Calculated properties

Q: What does one-shot HSE06 on r2SCAN+rVV10 orbitals and geometries give for an unsupported 8-cation-layer (111) slab cleaved from ferroelectric o-HfO$_2$ (Pca21) (polar axis ∥ c, double-sided H$_2$O adsorption at 4 per 45 Å² per face) (remark: not checked against measurements)?
A: The energy of the uncleaved crystal above the bulk monoclinic phase (space group P21/c) is 71.9 meV per cation.